Calculated properties

According to DFT (r2SCAN), the zirconium tantalum carbide Zr2Ta3C5 in I4/mmm, no. 139 has a DOS near EF (about ±0.4 eV) of 0.267 states/eV per atom.
At the DFT (PBEsol) level, the (010) face of Ba-Pt-Bi compound BaPtBi3 in Pmn21, no. 31 (film 19.6 angstroms in thickness) shows an electron work function of 3.24 eV.
According to DFT (PBEsol), the (110) face of Fe-Pt-Pd compound FePt4Pd in P4/mmm, no. 123 (film 7.7 angstroms in thickness) has a magnetic moment per atom of 0.67 μB/atom.
At the SG4 level, the (10-10) face of Y-Ni-Sn compound Y3NiSn5 in P-62m, no. 189 (film 6.6 angstroms in thickness) (remark: doubtful: it includes the strain energy of another functional's geometry) shows a specific surface energy of 0.74 J/m².